Within HSE, an O vacancy with added 2 H near the interface of amorphous Al2O3 on bixbyite In2O3(001) (7.3 Å into the bixbyite In2O3 from interface 1) (remark: one site in one model; a metastable level; the passivant doesn't stay bonded at the defect; an unsure charge correction; this method missed its lab check) is found to have a position of the +4/+3 defect level above the bixbyite In₂O₃ valence band maximum of 2.56 eV.